Computed values

formula  space group  system  functional  remark  result
intermetallic SrAg₄  No. 139  -  r²SCAN  -  density of states within about 0.2 eV of the Fermi energy 0.346 states/eV per atom
intermetallic YAu₂In  -  (110) thin film, about 7 Å thick, with Cu for the outermost Au  r²SCAN  -  density of states within about 0.2 eV of the Fermi energy 0.527 states/eV per atom
intermetallic Mg₂Ga  No. 155  (10-10) surface, 6.2 Å film  HSE12  -  density of states within about 0.2 eV of the Fermi energy 0.330 states/eV per atom
intermetallic NiCuIn₄  No. 123  (101) surface, 14.3 Å film  HSE06  doubtful  density of states within about 0.2 eV of the Fermi energy 0.402 states/eV per atom
intermetallic Ru₄RhNi  No. 156  -  r2SCAN+rVV10  -  density of states within about 0.2 eV of the Fermi energy 0.984 states/eV per atom
intermetallic MgHfZrZn  No. 99  (110) surface, 10.9 Å film  r2SCAN+SOC  -  density of states within about 0.2 eV of the Fermi energy 0.865 states/eV per atom
intermetallic Ba₂ZnIn  No. 225  (110) surface, 5.8 Å film  r2SCAN+SOC  -  density of states within about 0.2 eV of the Fermi energy 1.075 states/eV per atom
intermetallic NbMo₄  No. 69  (010) surface, 9.0 Å film  PBEsol  -  density of states within about 0.2 eV of the Fermi energy 0.859 states/eV per atom
nickel indium carbide (Ni₆In₂C)  No. 225  (111) surface, 8.6 Å film  PBEsol  -  density of states within about 0.2 eV of the Fermi energy 0.558 states/eV per atom
H₂V₂O₅  No. 12  (100) surface, 11.9 Å film  r²SCAN  -  density of states within about 0.2 eV of the Fermi energy 0.408 states/eV per atom; spin polarization near the Fermi level 100 %; maximum spin magnetic moment on a single atom 1.174 μ_B
Cu2Al  P-3m1  -  LDA  -  density of states within about 0.2 eV of the Fermi energy 0.219 states/eV per atom
intermetallic YRh₂PdGa₄  No. 166  -  r²SCAN  -  density of states within about 0.2 eV of the Fermi energy 0.413 states/eV per atom
LaO3  Cmcm  (001) surface, 6.2 Å film  r²SCAN  -  density of states within about 0.2 eV of the Fermi energy 0.409 states/eV per atom
GaIn₄Te₃Se₂  No. 166  (11-20) surface, 4.2 Å film  PBEsol  -  density of states within about 0.2 eV of the Fermi energy 0.135 states/eV per atom
MgSc2B6  P6/mmm  -  r²SCAN  -  density of states within about 0.2 eV of the Fermi energy 0.189 states/eV per atom
magnesium zirconium nitride (MgZr₃N₄)  No. 139  -  vdW-DF3-opt1  -  density of states within about 0.2 eV of the Fermi energy 0.224 states/eV per atom
NbAlCN  No. 156  (11-20) surface, 9.7 Å film  LDA  -  density of states within about 0.2 eV of the Fermi energy 0.381 states/eV per atom
intermetallic RuFeAl₂  No. 225  (110) surface, 4.1 Å film  PBEsol  -  density of states within about 0.2 eV of the Fermi energy 1.147 states/eV per atom; spin polarization near the Fermi level -55.02 %; maximum spin magnetic moment on a single atom 2.404 μ_B
Mg5Bi  P-62m  (10-10) surface, 14.4 Å film  PBEsol  -  density of states within about 0.2 eV of the Fermi energy 0.566 states/eV per atom
LaCuIn2  -  (001) film, about 11 Å thick (on the ordered crystal's own axes), with Ga for the outermost In  LDA  -  density of states within about 0.2 eV of the Fermi energy 0.685 states/eV per atom
intermetallic MoNi₄  No. 87  -  rev-vdW-DF2  -  density of states within about 0.2 eV of the Fermi energy 1.031 states/eV per atom
Sr2Ti2As2OF2  I4/mmm  -  PBEsol  -  density of states within about 0.2 eV of the Fermi energy 0.410 states/eV per atom
Sc2ZrIn  I4/mmm  -  PBEsol  -  density of states within about 0.2 eV of the Fermi energy 1.221 states/eV per atom; mean Fermi velocity ⟨v_F⟩ 2.349 10⁵ m/s; polycrystalline shear modulus in the Voigt-Reuss-Hill approximation 39.99 GPa; VRH-averaged elastic modulus E 102.4 GPa; C11 119.0 GPa; C12 62.69 GPa
WCu4Al3  P4/mmm  -  SOGGA  -  density of states within about 0.2 eV of the Fermi energy 0.246 states/eV per atom
intermetallic IrZn₈  No. 139  (100) surface, 12.2 Å film  PBEsol  doubtful  density of states within about 0.2 eV of the Fermi energy 0.350 states/eV per atom
Cu₂SiSe₄  No. 121  (101) surface, 18.9 Å film  vdW-DF3-opt1  -  density of states within about 0.2 eV of the Fermi energy 0.747 states/eV per atom
SrAgZnSi2  I-4m2  -  BLYP  -  density of states within about 0.2 eV of the Fermi energy 0.240 states/eV per atom
CsCl-type iron monosilicide  -  (110) surface, 17.4 Å film  HISS  -  density of states within about 0.2 eV of the Fermi energy 0.145 states/eV per atom
lanthanum palladium germanide (La₃Pd₃Ge)  -  (010) thin film, about 9 Å thick (on the ordered crystal's own axes), with Lu for the outermost La  r²SCAN  -  density of states within about 0.2 eV of the Fermi energy 0.645 states/eV per atom
intermetallic Y₃Rh₂Au₃  No. 189  (10-10) surface, 18.5 Å film  r²SCAN  -  density of states within about 0.2 eV of the Fermi energy 0.435 states/eV per atom
Au5Zn2Al2  C2/m  (001) surface, 10.4 Å film  r²SCAN  -  density of states within about 0.2 eV of the Fermi energy 0.239 states/eV per atom
intermetallic TaNbMo₂  No. 35  (010) surface, 4.6 Å film  r2SCAN+SOC  -  density of states within about 0.2 eV of the Fermi energy 1.156 states/eV per atom